First-principles data

| formula | symmetry | theory | remark | result |
|---|---|---|---|---|
| Ag2HgSiSeS3 | #8 | r²SCAN | signs depend on the cell's orientation | piezoelectric stress coefficient (e11) -0.19 C/m²; piezoelectric stress coefficient (e12) 0.52 C/m²; piezoelectric stress coefficient (e13) 0.28 C/m²; piezoelectric stress coefficient (e15) 0.38 C/m²; piezoelectric stress coefficient (e24) -0.46 C/m²; piezoelectric stress coefficient (e26) 0.08 C/m² |
| La3Ge6N11 | #100 | r²SCAN | signs depend on the cell's orientation | piezoelectric stress coefficient (e15) -0.61 C/m²; piezoelectric stress coefficient (e31) -0.44 C/m²; piezoelectric stress coefficient (e33) -1.30 C/m² |
| CuAlTe2 | Pm | r²SCAN+rVV10 and r²SCAN | signs depend on the cell's orientation | piezoelectric stress coefficient (e11) -0.11 C/m²; piezoelectric stress coefficient (e12) -0.12 C/m²; piezoelectric stress coefficient (e13) 0.02 C/m²; piezoelectric stress coefficient (e15) 0.11 C/m²; piezoelectric stress coefficient (e24) -0.22 C/m²; piezoelectric stress coefficient (e26) -0.07 C/m² |
| beta-AgGaO2 | - | r²SCAN | signs depend on the cell's orientation | piezoelectric stress coefficient (e15) -0.13 C/m²; piezoelectric stress coefficient (e24) -0.41 C/m²; piezoelectric stress coefficient (e31) -0.23 C/m²; piezoelectric stress coefficient (e32) -0.44 C/m²; piezoelectric stress coefficient (e33) 0.55 C/m² |
| BaAu2SnSeS3 | #1 | r²SCAN+rVV10 and r²SCAN | signs depend on the cell's orientation | piezoelectric stress coefficient (e31) 0.00 C/m²; piezoelectric stress coefficient (e32) 0.00 C/m²; piezoelectric stress coefficient (e33) -0.01 C/m²; piezoelectric stress coefficient (e34) 0.02 C/m²; piezoelectric stress coefficient (e35) -0.01 C/m²; piezoelectric stress coefficient (e36) 0.03 C/m² |
| LaBi3Ti3O12 | Pc | r²SCAN | signs depend on the cell's orientation | piezoelectric stress coefficient (e11) 0.53 C/m²; piezoelectric stress coefficient (e12) 1.25 C/m²; piezoelectric stress coefficient (e13) -0.11 C/m²; piezoelectric stress coefficient (e15) -0.52 C/m²; piezoelectric stress coefficient (e24) 4.88 C/m²; piezoelectric stress coefficient (e26) -0.62 C/m² |
| Zn2SnSiN4 | #82 | r²SCAN | signs depend on the cell's orientation | piezoelectric stress coefficient (e14) -0.58 C/m²; piezoelectric stress coefficient (e15) -0.10 C/m²; piezoelectric stress coefficient (e31) -0.12 C/m²; piezoelectric stress coefficient (e36) -0.40 C/m² |
| In2SiTe | #122 | r²SCAN+rVV10 and r²SCAN | signs depend on the cell's orientation | piezoelectric stress coefficient (e14) 0.16 C/m²; piezoelectric stress coefficient (e36) 0.18 C/m² |